DFT results

According to r2SCAN+rVV10 with HSE06 band edges, the Ag(001)–Al$_{2}$O$_{3}$(11$\bar{2}$0) (corundum type) interface has an electron injection barrier of 3.35 eV. Measurements on Ag on Al2O3 find a Schottky barrier for electrons of 2.71 eV (film, 77 K, thermally grown AlOx, 2.5 nm, Fowler-Nordheim tunnelling onset).
According to r2SCAN+rVV10 with HSE06 band edges, Pm-3m TbHg(100) on P-4m2 InGaAs2(001) [zincblende (100)] (remark: this method failed a lab check: a barrier's change between two metals on one substrate; 4f levels left out) has an electron injection barrier of -0.0236 eV and a hole injection barrier of 0.583 eV.
According to r2SCAN+rVV10 with HSE06 band edges, rhombohedral CaCN$_{2}$(11$\bar{2}$0) covered by hexagonal Ta$_{2}$AlC(0001), fit 3 (remark: this method failed a lab check: a barrier's change between two metals on one substrate) has an electron injection barrier of 2.03 eV and a hole injection barrier of 2.82 eV.
At the r2SCAN+rVV10 with HSE06 band edges level, orthorhombic LaFeO$_{3}$(110) covered by cubic LaMg$_{2}$(111) (remark: this method failed a lab check: a barrier's change between two metals on one substrate) shows an electron injection barrier of 0.880 eV and a hole injection barrier of 2.78 eV.
At the r2SCAN+rVV10 with HSE06 band edges level, β-FeSi$_{2}$(201) covered by tetragonal NbAs(001) (remark: this method failed a lab check: a barrier's change between two metals on one substrate) shows an electron injection barrier of 1.25 eV and a hole injection barrier of 0.371 eV.
According to r2SCAN+rVV10 with HSE06 band edges, Cmcm TiSi2(010) on Pnma Mg2SiO4(100) (remark: this method failed a lab check: a barrier's change between two metals on one substrate) has an electron injection barrier of 2.53 eV and a hole injection barrier of 4.25 eV.
According to r2SCAN with HSE06 band edges, Ge(111) covered by TiAl (remark: this method failed a lab check: a barrier's change between two nitrides or other such compounds on Si or Ge) has an electron injection barrier of 0.498 eV and a hole injection barrier of 0.154 eV.
According to r2SCAN+rVV10 with HSE06 band edges, the Ni(111)–spinel-structured ZnAl$_{2}$O$_{4}$(001) interface has an electron injection barrier of 2.44 eV.
At the r2SCAN+rVV10 with HSE06 band edges level, Im-3m Ta(110) on F-43m ZnS(110) (remark: this method failed a lab check: a barrier's change between two metals on one substrate) shows an electron injection barrier of 0.700 eV and a hole injection barrier of 2.70 eV. In the lab, Ta on ZnS shows a Schottky barrier for electrons of 1.1 eV (300 K, n-type, highest reported value).
At the r2SCAN+rVV10 with HSE06 band edges level, monoclinic Cu$_{2}$SiSe$_{3}$(010) covered by tetragonal CoPt(100) (remark: this method failed a lab check: a barrier's change between two metals on one substrate) shows an electron injection barrier of 0.729 eV and a hole injection barrier of 0.684 eV.
At the r2SCAN+rVV10 with HSE06 band edges level, the Tl(0001)–wolframite-structured ZnWO$_{4}$(010) interface shows an electron injection barrier of 0.369 eV.
At the r2SCAN+rVV10 with HSE06 band edges level, the TiN(001)–rhombohedral oxyfluoride-structured YOF(0001) interface shows an electron injection barrier of 1.61 eV.
According to r2SCAN+rVV10 with HSE06 band edges, Pm-3m TiRu(100) on Fm-3m BaTe(100) (remark: this method failed a lab check: a barrier's change between two metals on one substrate) has an electron injection barrier of 0.554 eV and a hole injection barrier of 1.49 eV.
According to r2SCAN+rVV10 with HSE06 band edges, tetragonal Ba$_{3}$In$_{2}$O$_{6}$(001) covered by cubic SrMg(100) (remark: this method failed a lab check: a barrier's change between two metals on one substrate) has an electron injection barrier of -0.382 eV and a hole injection barrier of 2.50 eV.
At the r2SCAN+rVV10 with HSE06 band edges level, the CuZn(110)–TiO2-terminated cubic perovskite-structured SrTiO$_{3}$(001) interface shows an electron injection barrier of 0.394 eV.
At the r2SCAN+rVV10 with HSE06 band edges level, monolayer PdSe2 on Pd(111) (remark: this method failed a lab check: a barrier's change between two contacts, against spectra) shows an electron injection barrier of 1.01 eV and a hole injection barrier of 1.23 eV.